crystal & space group & case & functional & result \\
\hline
Hf6AlSiC4 & P-6m2, hexagonal & - & TPSS & density of states within about 0.4 eV of the Fermi energy 0.261 states/eV per atom \\
CdSnSb2 & I-42d, tetragonal & - & DFT-PBE & VRH shear modulus G 16.96 GPa; aggregate Young's modulus Y (VRH) 44.02 GPa; C11 51.74 GPa; C12 28.71 GPa; C13 28.62 GPa; C33 51.09 GPa \\
Mn3Ni6InGa2 & P-3m1, trigonal & +2.4% equibiaxial strain in (0001) & DFT-PBE & magnetic moment per atom 1.04 μ_B/atom \\
TaFeB & P-62m, hexagonal & - & MACE-MPA-0 (machine-learned potential) & volume per atom 11.0 Å³ per atom \\